DFT results

Crystal, Space group, Method, Result
Sc₂CoSn₆, Cmmm, r2SCAN meta-GGA, quadrupole coupling size (Co) 6.34 MHz; highest NQR line (Co) 1.36 MHz
C6H6N4O3Pb, P-1, r²SCAN+rVV10, shear modulus 11.2 GPa; Young's modulus 29.2 GPa; Poisson ratio 0.30; density 3.16 g/cm³; hydrostatic bulk modulus 21.8 GPa; universal anisotropy index 2.1